Computed values

When CdI2-type vanadous chloride is calculated with DFT-PBEsol, the enthalpy of formation is -1.22 eV per atom. As measured, VCl2 (P-3m1) has a formation enthalpy of -452 kJ/mol (298 K).
We ran BLYP on orthorhombic InGdBa2Se5 in Cmc21, #36 and found that its enthalpy of formation is -1.70 eV per atom.
We ran DFT-PBE on defect chalcopyrite zinc selenogallate in I-4, #82 and found that its enthalpy of formation is -0.65 eV per atom.
When cubic HoN (holmium(III) nitride) in Fm-3m, #225 is calculated with OFR2, the enthalpy of formation is -1.97 eV per atom. In the lab, it shows a formation enthalpy of -356 kJ/mol, or -1.84 eV/atom (rock salt).
When monoclinic Ta2K3AsS11 in Cc, #9 is calculated with optB88-vdW, the enthalpy of formation is -0.94 eV per atom.
When FeB-type NiY in Pnma, #62 is calculated with r²SCAN0, the enthalpy of formation is -0.24 eV per atom.
We ran HSEsol on delafossite CrPdO2 and found that its enthalpy of formation is -1.71 eV per atom.
We ran revPBE+D3 on orthorhombic Sn3CdCs2Se8 in P212121, #19 and found that its enthalpy of formation is -0.61 eV per atom.
We ran BLYP on CrAs in Pnma and found that its enthalpy of formation is -0.13 eV per atom.
We ran BLYP on NaCl-type strontium monosulfide and found that its enthalpy of formation is -2.29 eV per atom. In experiments on it, the formation enthalpy is -472.4 kJ/mol (298 K).
We ran DFT-PBEsol on rock-salt silver monochloride and found that its enthalpy of formation is -0.42 eV per atom. Measurements on it find a formation enthalpy of -127.07 kJ/mol, or -0.65849 eV/atom (cerargyrite, 298 K).
When monoclinic indium orthotantalate is calculated with rVV10, the enthalpy of formation is -2.53 eV per atom.
We ran rVV10 on cubic Ir2La in Fd-3m, #227 and found that its enthalpy of formation is -0.73 eV per atom.
We ran PET-MAD (a learned potential that was trained on r²SCAN), at its own relaxed structure and not DFT's on B2 LuIr in Pm-3m and found that its enthalpy of formation is -0.98 eV per atom. When LuIr (Pm-3m) is measured, the formation enthalpy is -171 kJ/mol (298 K, high temperature calorimetry).
When monoclinic V4Ba3O13 in C2/c, #15 is calculated with BLYP (remark: it relaxed far from the starting structure), the enthalpy of formation is -2.92 eV per atom.
We ran revPBE on B1 lanthanum monoselenide and found that its enthalpy of formation is -1.93 eV per atom. When it is measured, the formation enthalpy is -398.5 kJ/mol (298 K).